Calculated properties

Na5TaS4Br2 (Amm2) was studied in r²SCAN+rVV10 shifted to the HSE06 gap, where its direct absorption onset at α = 1 μm⁻¹ equals 3.65 eV, its theoretical absorption edge offset above E$_{g}$ equals 0.03 eV, its direct absorption onset at α = 10 μm⁻¹ equals 4.04 eV, its coefficient of direct absorption for 589 nm light equals 0.00 per μm and its ideal PCE at 0.5 μm absorber thickness (direct transitions only) equals 0.7 %. Within r²SCAN shifted to the HSE06 gap, Cu$_{3}$Nb$_{2}$O$_{8}$ (P$\bar{1}$) is found to have a direct absorption onset at α = 1 μm⁻¹ of 3.63 eV, a theoretical absorption edge offset above E$_{g}$ of 0.12 eV, a direct absorption onset at α = 10 μm⁻¹ of 3.85 eV, a coefficient of direct absorption for 589 nm light of 0.00 per μm and an ideal PCE at 0.5 μm absorber thickness (direct transitions only) of 0.8 %. C$_{6}$H$_{12}$ClNO$_{2}$ (P2$_{1}$) was studied in r²SCAN+rVV10 shifted to the HSE06 gap, where its direct absorption onset at α = 1 μm⁻¹ equals 6.72 eV, its theoretical absorption edge offset above E$_{g}$ equals 0.12 eV, its direct absorption onset at α = 10 μm⁻¹ equals 7.97 eV, its coefficient of direct absorption for 589 nm light equals 0.00 per μm and its ideal PCE at 0.5 μm absorber thickness (direct transitions only) equals 0.0 %. Within r²SCAN shifted to the HSE06 gap with spin–orbit coupling, Na2PbPa2O7 (Imm2) is found to have a direct absorption onset at α = 1 μm⁻¹ of 4.70 eV, a theoretical absorption edge offset above E$_{g}$ of 0.53 eV, a direct absorption onset at α = 10 μm⁻¹ of 5.18 eV, a coefficient of direct absorption for 589 nm light of 0.00 per μm and an ideal PCE at 0.5 μm absorber thickness (direct transitions only) of 0.0 %. ZnP$_{4}$O$_{11}$ (zinc ultraphosphate) (P2$_{1}$/c) was studied in r²SCAN shifted to the HSE06 gap, where its direct absorption onset at α = 1 μm⁻¹ equals 7.94 eV, its theoretical absorption edge offset above E$_{g}$ equals 0.90 eV, its direct absorption onset at α = 10 μm⁻¹ equals 8.86 eV, its coefficient of direct absorption for 589 nm light equals 0.00 per μm and its ideal PCE at 0.5 μm absorber thickness (direct transitions only) equals 0.0 %. Within r²SCAN+U shifted to the HSE06 gap, Tl2FeP2O6 (C2/m) is found to have a direct absorption onset at α = 1 μm⁻¹ of 4.59 eV, a theoretical absorption edge offset above E$_{g}$ of 0.73 eV, a direct absorption onset at α = 10 μm⁻¹ of 4.96 eV, a coefficient of direct absorption for 589 nm light of 0.00 per μm and an ideal PCE at 0.5 μm absorber thickness (direct transitions only) of 0.0 %. Within r²SCAN+U shifted to the HSE06 gap, NdCoB$_{5}$O$_{10}$ (P2$_{1}$/c) (remark: 4f levels left out) is found to have a direct absorption onset at α = 1 μm⁻¹ of 5.55 eV, a theoretical absorption edge offset above E$_{g}$ of 0.49 eV, a direct absorption onset at α = 10 μm⁻¹ of 7.74 eV, a coefficient of direct absorption for 589 nm light of 0.00 per μm and an ideal PCE at 0.5 μm absorber thickness (direct transitions only) of 0.0 %. CsSnIO6 (P312) was studied in r²SCAN shifted to the HSE06 gap, where its direct absorption onset at α = 1 μm⁻¹ equals 4.88 eV, its theoretical absorption edge offset above E$_{g}$ equals 0.71 eV, its direct absorption onset at α = 10 μm⁻¹ equals 5.28 eV, its coefficient of direct absorption for 589 nm light equals 0.00 per μm and its ideal PCE at 0.5 μm absorber thickness (direct transitions only) equals 0.0 %. Within r²SCAN+U shifted to the HSE06 gap, CaFe$_{2}$SnO$_{6}$ (R3) is found to have a direct absorption onset at α = 1 μm⁻¹ of 3.73 eV, a theoretical absorption edge offset above E$_{g}$ of 0.16 eV, a direct absorption onset at α = 10 μm⁻¹ of 3.86 eV, a coefficient of direct absorption for 589 nm light of 0.00 per μm and an ideal PCE at 0.5 μm absorber thickness (direct transitions only) of 0.4 %. Within r²SCAN shifted to the HSE06 gap, Ba$_{2}$(OH)$_{2}$BrCl (P3m1) is found to have a direct absorption onset at α = 1 μm⁻¹ of 5.92 eV, a theoretical absorption edge offset above E$_{g}$ of 0.04 eV, a direct absorption onset at α = 10 μm⁻¹ of 6.67 eV, a coefficient of direct absorption for 589 nm light of 0.00 per μm and an ideal PCE at 0.5 μm absorber thickness (direct transitions only) of 0.0 %. Within r²SCAN shifted to the HSE06 gap with spin–orbit coupling, TlTaO3 (P-31c) is found to have a direct absorption onset at α = 1 μm⁻¹ of 3.66 eV, a theoretical absorption edge offset above E$_{g}$ of 0.92 eV, a direct absorption onset at α = 10 μm⁻¹ of 4.16 eV, a coefficient of direct absorption for 589 nm light of 0.00 per μm and an ideal PCE at 0.5 μm absorber thickness (direct transitions only) of 0.5 %. NdBr$_{3}$ (neodymium bromide) (Cmcm) was studied in r²SCAN+rVV10 shifted to the HSE06 gap (remark: 4f levels left out), where its direct absorption onset at α = 1 μm⁻¹ equals 4.43 eV, its theoretical absorption edge offset above E$_{g}$ equals 0.77 eV, its direct absorption onset at α = 10 μm⁻¹ equals 4.89 eV, its coefficient of direct absorption for 589 nm light equals 0.00 per μm and its ideal PCE at 0.5 μm absorber thickness (direct transitions only) equals 0.0 %. Within r²SCAN shifted to the HSE06 gap, AgBi$_{3}$O$_{2}$(PO$_{4}$)$_{2}$ (P1) is found to have a direct absorption onset at α = 1 μm⁻¹ of 4.02 eV, a theoretical absorption edge offset above E$_{g}$ of 0.30 eV, a direct absorption onset at α = 10 μm⁻¹ of 4.73 eV, a coefficient of direct absorption for 589 nm light of 0.00 per μm and an ideal PCE at 0.5 μm absorber thickness (direct transitions only) of 0.0 %. Within r²SCAN shifted to the HSE06 gap, Cs$_{2}$EuF$_{5}$ (C2/m) is found to have a direct absorption onset at α = 1 μm⁻¹ of 5.13 eV, a theoretical absorption edge offset above E$_{g}$ of 0.00 eV, a direct absorption onset at α = 10 μm⁻¹ of 7.87 eV, a coefficient of direct absorption for 589 nm light of 0.00 per μm and an ideal PCE at 0.5 μm absorber thickness (direct transitions only) of 0.0 %. Na$_{2}$ICl (R$\bar{3}$m) was studied in r²SCAN shifted to the HSE06 gap with spin–orbit coupling, where its direct absorption onset at α = 1 μm⁻¹ equals 4.51 eV, its theoretical absorption edge offset above E$_{g}$ equals 0.59 eV, its direct absorption onset at α = 10 μm⁻¹ equals 6.13 eV, its coefficient of direct absorption for 589 nm light equals 0.00 per μm and its ideal PCE at 0.5 μm absorber thickness (direct transitions only) equals 0.0 %. CsSrAsCl6 (P312) was studied in r²SCAN+rVV10 shifted to the HSE06 gap, where its direct absorption onset at α = 1 μm⁻¹ equals 4.61 eV, its theoretical absorption edge offset above E$_{g}$ equals 0.09 eV, its direct absorption onset at α = 10 μm⁻¹ equals 4.64 eV, its coefficient of direct absorption for 589 nm light equals 0.00 per μm and its ideal PCE at 0.5 μm absorber thickness (direct transitions only) equals 0.0 %.